the aqueous equilibrium [Sb(OH)3] + C2H5NO2 ⇌ [Sb(C2H4NO2)(OH)2(H2O)], ligand, in any protonation state: glycinate by LC-ωPBE-D3(BJ)/SMD//B3LYP-D4 with no outer waters (remark: not checked against measurements, and ωB97M-V/SMD's mean absolute error on binding constants is 8.1 log units) -> log10 equilibrium constant (25 °C) -3.3
amorphous ternary oxide containing indium and zinc in a mole ratio of 1 to 3, In atom (neighbours O at 2.05, 2.06 and 2.11 Å; nearest metal Zn at 3.16 Å; 1.77 Å from the defect) with the most spin in its sphere at an O vacancy (charge +1; the missing O was bonded to 2 In and 2 Zn; nearest metals In at 1.8 Å, In at 2.3 Å, Zn at 2.5 Å, Zn at 2.9 Å and Zn at 2.9 Å) by DFT (r2SCAN) (remark: a learned potential made the glass; it may ionize in a larger cell; this form is never the stable one in HSE06) -> local s spin magnetization inside the PAW sphere 0.081 electrons, p-electron spin moment of the atom within its PAW sphere 0.062 electrons, n$_{d}$↑ − n$_{d}$↓ in the atom's PAW sphere 0.012 electrons
a-Si$_{3}$N$_{4}$ with 4.3 NH$_{2}$/nm² and 4.3 NH/nm², reaction [C2H3O2]* + Ru(dmbd)(CO)3 → [C2H3O2]Ru(dmbd)(CO)2* + CO (Ru(dmbd)(CO)3 = tricarbonyl(2,3-dimethylbutadiene)ruthenium) at a full inhibitor layer of acetic acid (bound by AcOH + NH2* → C2H3O2* + NH3; 4.3 per nm²), less one molecule per cell,, 1.16 nm² cell, gas at 10 Pa by transition-state theory on r2SCAN+rVV10 (remark: not checked against measurements; an unconfirmed saddle; its edge-sharing tetrahedra may be unusually reactive; one patch of a glass that a learned potential made; the slab has a lower form; with estimated vibrations) -> log10 A (s⁻¹), reaction from the adsorbed state, 250 °C 11.4, decadic logarithm of the rate coefficient in s⁻¹ for reaction out of the adsorbed state at 250 °C -5.7
H_i point defect near the interface of a-HfO$_{2}$ on a-InGa$_{3}$Zn$_{2}$O$_{8}$, 4.9 Å into the amorphous InGa3Zn2O8 from interface 1, bonded to 1 O at charge +1, bonded to 1 Ga + 1 Zn at charge -1 by TASK (remark: one site in one model; one charge is only metastable; the glass itself may hold the carrier; its depth differs with its charge; the same calculation in HSE06 missed its lab check) -> E$_{t}$ − E$_{v}$ (+1/-1), a-InGa$_{3}$Zn$_{2}$O$_{8}$ 2.90 eV
CO adsorbed on Mo(111), 1.2 nm² cell by r2SCAN+rVV10//rev-vdW-DF2 (remark: lies above a mixture of thinner and denser layers in rev-vdW-DF2) -> coverage-averaged adsorption energy at 17.5/nm², per adsorbate, negative when stable -1.25 eV
Be-doped monoclinic ZrO$_{2}$ (P21/c) with Be on 3.12% of cation sites and charge-compensating vacancies on 1.56% of O sites, stress-free, one quasi-random Zr31BeO63 cell by DFT (r2SCAN) (remark: not checked against measurements) -> ΔE vs. Pca2_1 -56.8 meV per formula unit
zirconium-doped wurtzite Zn$_{0.67}$Mg$_{0.33}$O (4.17% of the cation sites) with 4.17% compensating cation vacancies, stress-free, one quasi-random Zn28Mg16Zr2O48 cell by DFT (r2SCAN) (remark: not checked against measurements) -> static relative permittivity ε$_{r}$ normal to c at constant strain 7.35, static k value along c at fixed strain 11.13
a-Ga$_{2}$O$_{3}$, O atom (bonded to 4 Ga; 2.66 Å from the defect) at an O vacancy holding two H (charge 0; as two H on metals; the missing O was bonded to 3 Ga; nearest metals Ga at 1.7 Å, Ga at 1.9 Å, Ga at 2.1 Å, Ga at 2.9 Å and Ga at 3.2 Å) by DFT (r2SCAN) (remark: such values missed their lab check; a learned potential made the glass) -> ¹⁷O quadrupole coupling C_Q (eQV_zz/h) 3.29 MHz, η$_{Q}$ 0.27
ZnGaInO$_{4}$ (P2/m), O$_{\mathrm{i}}$–Ga$_{\mathrm{Zn}}$, Ga and Zn ordered in rows, charge 0, spin 1/2, about C1 symmetry, nucleus: Ga with 5 O at 1.82 to 2.25 Å, 4.21 Å from the atom with the most spin by r2SCAN on HSE06 geometries (remark: this charge is never the stable one; the isotropic part lacks core polarization; in a test radical the isotropic part was over 25% off the all-electron value) -> ⁶⁹Ga isotropic hyperfine coupling 24.4 MHz, ⁶⁹Ga anisotropic hyperfine parameter b (A∥ = a + 2b) 2.64 MHz
the aqueous cleavage of the Ge-H bond of GeH3-H by HF2⁻, 3 further explicit waters, etchant at 1 mol/L, direct path with no adduct by PBE0-D3(BJ)/SMD//B3LYP-D4 (remark: this method missed its lab check) -> relative Gibbs energy of the pre-reactive complex (25 °C, separated reactants as zero) 26.2 kJ/mol, activation free energy ΔG‡ for Ge–H scission with Ge–F bond formation and H transfer at 25 °C (referenced to infinitely separated reactants) 124.8 kJ/mol, G$_{rel}$ of the product complex (25 °C, reference: infinitely separated reactants) 26.6 kJ/mol
amorphous multicomponent oxide with In, Ga and Zn cations in a mole ratio of 3:1:2, O atom (bonded to 1 Ga and 3 Zn at 1.85 to 2.08 Å), defect-free, quenched sample 3 by HSE06 on r2SCAN geometries (remark: such values missed their lab check; a learned potential made the glass) -> ¹⁷O quadrupole coupling C_Q (eQV_zz/h) 2.12 MHz
bare Cu(111), O atom (bonded to 2 H, and to Cu of the surface) of intact adsorbed H2O, coverage 1.14 per nm² by r2SCAN ΔSCF on r2SCAN+rVV10 geometries (remark: not checked against measurements) -> E$_{B}$(O 1s) + Φ(adsorbate-free surface) − E$_{B}$(O 1s of O bonded to 2 H in gas-phase H$_{2}$O) -1.82 eV, initial-state O 1s binding energy shift (vs. O bound to 2 H in gaseous H$_{2}$O, work function of the adsorbate-free surface added) 1.95 eV, final-state (FS) term of the O 1s CLS (ref. O bound to 2 H in H$_{2}$O gas, adsorbate-free surface WF added) -3.77 eV
a-In$_{2}$O$_{3}$, O atom (bonded to 4 In; 2.78 Å from the defect) at interstitial H (charge +1; as a hydroxyl; nearest metals In at 2.5 Å, In at 2.6 Å, In at 2.7 Å, In at 2.7 Å and In at 2.7 Å) by HSE06 on r2SCAN geometries (remark: such values missed their lab check; a learned potential made the glass) -> ¹⁷O quadrupole coupling C_Q (eQV_zz/h) -2.82 MHz
Ca+Zr co-substituted rocksalt GaN (cation-site fractions: 12.5% Ca, 12.5% Zr), stress-free, one quasi-random Ga36Ca6Zr6N48 cell by r2SCAN+rVV10 -> volume per cation 22.14 Å^3
orthorhombic GeSe, Cu$_{\mathrm{Ge}}$ center by r2SCAN+rVV10 -> Q$_{Bader}$(Cu), q = -1 0.37 e
amorphous SiO2 with 4.1 F per nm², etch step (*O)2SiF2 + H(g) → (*O)SiHF2 + *O• (H• breaking the Si-O back bond, from the Si side), at a site with one Si that starts bonded to F at 1.56, F at 1.58, O at 1.60 and O at 1.61 Å, whose 1.60 Å bond breaks, 1.45 nm² cell by r2SCAN+rVV10 (remark: one patch of a glass that a learned potential made; one site of one small amorphous model; the surface is metastable, as it has a lower form) -> Si-H distance at the transition state (a bond that the reaction forms) 1.50 Å, silicon–oxygen separation in the transition state for the bond that breaks 1.96 Å, TS imaginary frequency (lower bound) 420 cm⁻¹
the gas-phase protolysis NbF5 + (CH3)2NNH2 → Nb(CH3N(CH3)NH)F4 + HF by ωB97X-D3(BJ) -> ΔS of reaction at 1 bar and 298 K -22.5 J/(mol K), ZPE contribution to the enthalpy of reaction -8.7 kJ/mol
W at the [1-100](11-23) STGB in hcp Ru (tilt axis [1-100], boundary plane (11-23)), substituting on the most compressed Ru site, one solute atom per 0.83 nm² by DFT (r2SCAN) (remark: this method missed its lab check) -> segregation energy relative to a substitutional site in bulk Ru (negative = favorable segregation) -0.03 eV
amorphous Al2O3 with 7.2 OH per nm², reaction O-H* + MoCl5 → O-MoCl4* + HCl at a full inhibitor layer of 1,3-diisopropylimidazol-2-ylidene (bound by IiPr → IiPr*; 0.9 per nm²), 1.11 nm² cell, gas at 10 Pa by transition-state theory on r2SCAN+rVV10 (remark: not checked against measurements; one patch of a glass that a learned potential made; the slab has a lower form; with estimated vibrations) -> activation energy for reaction out of the adsorbed state from the Arrhenius equation at 400 °C 0.60 eV, log10 A (s⁻¹), reaction from the adsorbed state, 400 °C 13.2, decadic logarithm of the rate coefficient in s⁻¹ for reaction out of the adsorbed state at 400 °C 8.7, log10 of the back-reaction rate constant in s⁻¹ at 400 °C 6.1, log10 γ (γ = reaction probability per collision) at 400 °C 0.0
Cd-doped monoclinic Hf$_{0.5}$Zr$_{0.5}$O$_{2}$ (P21/c) with Cd on 9.38% of cation sites and charge-compensating vacancies on 4.69% of O sites, stress-free, one quasi-random Zr15Hf14Cd3O61 cell by r2SCAN+rVV10 -> mean Bader net atomic charge on cadmium 1.33 e, mean Bader net atomic charge on hafnium 2.71 e, mean Bader net atomic charge on zirconium 2.68 e, mean Bader net atomic charge on oxygen -1.35 e
solid Ir(C6H10)(C5H5) (C6H10 has SMILES C=C(C)C(=C)C), molecular crystal, space group P21/c, 4 formula units per primitive cell, hypothetical packing copied from the Co analogue by rev-vdW-DF2 -> mass per unit volume 2.328 g/cm³, length of the crystallographic unique axis 7.772 Å, lowest zone-centre optical phonon wavenumber 23 cm⁻¹
Ir adatom (single) on Ir(111), top layer Ir_3Pt in composition by r2SCAN+rVV10 (remark: the added element's arrangement is assumed) -> d$_{min}$(adatom–Ir) at the saddle point of the lowest-energy hopping path 2.36 Å, vertical distance above the clean surface's outermost atom at the saddle of the minimum-barrier hop 1.88 Å, Bader charge at the saddle point of the lowest-barrier hop 0.00 e, adatom spin moment magnitude (Hirshfeld) at the lowest-barrier hopping saddle point 1.34 Bohr magnetons
body-centred cubic W(110) contact with a 3-atomic-layer rocksalt-structure TiN(111) interlayer, N-terminated, listed from the bottom up, matched at 10:9:10 surface cells, strained by up to 1.3%, close-packed rows parallel by DFT (r2SCAN) (remark: an idealized interface) -> areal Bader charge density of the bottom W 10.4 e/nm², total Bader net charge of the TiN divided by cross-sectional area -20.9 e/nm², electrons lost per unit area by the upper W (Bader analysis, negative if gained) 10.4 e/nm²
monoclinic HfO$_{2}$, H$_{\mathrm{i}}$–F$_{\mathrm{i}}$, charge +1, C1 symmetry, local vibrational mode: the highest of 3, mainly a stretch of O-H by DFT (r2SCAN) (remark: the neighbours' giving way would lower it by roughly 2%) -> v = 0 → 1 transition wavenumber in this mode's one-dimensional anharmonic potential 3364 cm⁻¹, ν$_{anh}$(0→2) 6519 cm⁻¹, anharmonic v = 0 → 1 transition wavenumber on deuteration (H → D) 2487 cm⁻¹, hydrogen-to-deuterium ratio of anharmonic vibrational wavenumbers 1.353, relative anharmonic correction to the harmonic frequency -5.6 %